First-principles data

| Formula | System | Theory | DOS within ~0.2 eV of EF [states/eV per atom] | Average Fermi velocity [10⁵ m/s] | ħω_p (directional average) [eV] | ρ × λ (directional average) [10⁻¹⁶ Ω m²] | Strain-induced change in total energy [meV per atom] | Shearing stress (τ) [GPa] |
|---|---|---|---|---|---|---|---|---|
| α-YC₂ | +2.25% shear strain between [001] and [100] | GGA-PBEsol | 0.255 | 9.365 | 7.065 | 10.09 | 0.048 | 0.083 |